Calculations on Hf2Se (dihafnium selenide) (space group P6_3/mmc) with r2SCAN yield a G of 73.4 GPa, a Young modulus of 184 GPa, a Poisson's ratio of 0.25, a calculated density of 11.6 g/cc, a bulk modulus under hydrostatic loading of 123 GPa and an AU of 0.43.

With r2SCAN, we obtain for hafnium zirconium titanium silicide (HfZr4TiSi4) (space group P4/m) a G of 100 GPa, a Young modulus of 243 GPa, a Poisson's ratio of 0.21, a calculated density of 6.44 g/cc, a bulk modulus under hydrostatic loading of 140 GPa and an AU of 0.25.

Calculations on yttrium hafnium tantalum nitride (Y3Hf3TaN8) (space group R-3m) with r2SCAN yield a G of 151 GPa, a Young modulus of 364 GPa, a Poisson's ratio of 0.21, a calculated density of 9.13 g/cc, a bulk modulus under hydrostatic loading of 208 GPa and an AU of 0.04.

With r²SCAN+rVV10, we obtain for C36H36N2Si2 (space group P-1) a G of 3.7 GPa, a Young modulus of 10.0 GPa, a Poisson's ratio of 0.36, a calculated density of 1.23 g/cc, a bulk modulus under hydrostatic loading of 10.1 GPa and an AU of 6.1.

Calculations on barium calcium copper oxide (BaCaCuO3) (space group C2/m) with r2SCAN yield a G of 52.7 GPa, a Young modulus of 135 GPa, a Poisson's ratio of 0.28, a calculated density of 5.48 g/cc, a bulk modulus under hydrostatic loading of 103 GPa and an AU of 0.32.

Calculations on H2O10P3V (space group P2_1/c) with r²SCAN+U yield a G of 26.2 GPa, a Young modulus of 62.0 GPa, a Poisson's ratio of 0.18, a calculated density of 2.72 g/cc, a bulk modulus under hydrostatic loading of 30.5 GPa and an AU of 0.91.

Calculations on cubic NiP2 (space group Pa-3) with r2SCAN yield a G of 121 GPa, a Young modulus of 288 GPa, a Poisson's ratio of 0.19, a calculated density of 4.98 g/cc, a bulk modulus under hydrostatic loading of 157 GPa and an AU of 0.46. Experimentally, it has a density of 4.7 g/cm³ (pyrite).

With r2SCAN, we obtain for intermetallic Ti3VZn4 (space group Pmmm) a G of 66.6 GPa, a Young modulus of 167 GPa, a Poisson's ratio of 0.26, a calculated density of 6.31 g/cc, a bulk modulus under hydrostatic loading of 114 GPa and an AU of 1.4.

With r2SCAN, we obtain for intermetallic Pd2PtBi4 (space group R-3m) a G of 19.2 GPa, a Young modulus of 54.0 GPa, a Poisson's ratio of 0.40, a calculated density of 12.1 g/cc, a bulk modulus under hydrostatic loading of 94.1 GPa and an AU of 0.62.

With r²SCAN+rVV10, we obtain for C6H6N4O2 (space group P-1) a G of 12.5 GPa, a Young modulus of 31.3 GPa, a Poisson's ratio of 0.26, a calculated density of 1.73 g/cc, a bulk modulus under hydrostatic loading of 18.9 GPa and an AU of 3.9.

Calculations on Hg(NH2)Cl (mercury amide chloride) (space group Pmma) with r²SCAN+rVV10 yield a G of 10.3 GPa, a Young modulus of 28.2 GPa, a Poisson's ratio of 0.38, a calculated density of 5.60 g/cc, a bulk modulus under hydrostatic loading of 37.3 GPa and an AU of 2.0. In experiments on Hg(NH2)Cl (phase not stated), the density is 5.38 g/cm³ (298 K).

Calculations on Cu2FeSnS4 (copper iron tin sulphide) (space group P-42m) with r2SCAN yield a G of 30.3 GPa, a Young modulus of 80.2 GPa, a Poisson's ratio of 0.33, a calculated density of 4.54 g/cc, a bulk modulus under hydrostatic loading of 76.8 GPa and an AU of 0.86. Experiment gives Cu2FeSnS4 (stannite, I-42m) a density of 4.4 g/cm³.